Computed values

| compound | case | method | remark | quadrupole coupling C_Q of ⁷¹Ga [MHz] |
|---|---|---|---|---|
| amorphous In-Ga mixed oxide with a molar In-to-Ga ratio of 1:5 | Ga atom (bonded to 4 O; 3.05 Å from the defect) at an O vacancy with one H 3.2 Å away (charge -1; as H on metal; the missing O was bonded to 3 Ga; the metals nearest to the vacant site are Ga at 1.6 Å, In at 1.8 Å, Ga at 2.1 Å, Ga at 3.1 Å and Ga at 3.4 Å) | HSE06 on r2SCAN geometries | such values missed their lab check; a learned potential made the glass; metals trap two of the electrons, and in HSE06 such forms are almost never as stable as charge +1 | -24.9 |